Calculated properties

| Formula | Space group | Functional | Formation energy [eV atom⁻¹] | experiment |
|---|---|---|---|---|
| AlHfF7 | Cmme, orthorhombic | r²SCAN | -3.9 | - |
| calcium metaborate | C2, monoclinic | r²SCAN | -2.9 | CaB2O4 (Pbcn): formation enthalpy = -2030.9 kJ/mol (single crystal, 298 K) |
| SrAl2Si2 | P-3m1, trigonal | r2SCAN+rVV10 | -0.4 | - |
| BaGa2H2 | P-3m1 | r²SCAN | -0.6 | - |
| Li2PdSi3 | P63/mmc, hexagonal | r²SCAN | -0.4 | - |
| CaCdF4 | R-3m, rhombohedral | r²SCAN | -3.4 | - |
| MoTcRh2 | P-6m2, hexagonal | r²SCAN | -0.1 | - |
| ordered Rb0.5Li0.5Cl | P3121, trigonal | r²SCAN | -2.1 | - |
| Ti2MoGe2 | P4/mbm | r²SCAN | -0.6 | - |
| Ca3Co2O6 | C2/m, monoclinic | r²SCAN | -2.3 | - |
| defect pyrochlore silver antimonate | - | r²SCAN | -1.2 | - |
| KTa3S6 | R-3, rhombohedral | r2SCAN+rVV10 | -1.3 | - |